First-principles data

As$_2$CsNaPt (C2/c, No. 15), neutral arsenic monovacancy, 30-atom supercell, elemental reference states | SOGGA11 (remark: doubtful: it includes the strain energy of another functional's geometry) | formation energy: 1.40 eV
Cd4MnSe4Te (I-4), neutral Se vacancy, 30-atom cell | DFT (PBEsol) | calculated widest gap near the Fermi level: 0.994 eV | calculated gap between filled and empty levels: 0.994 eV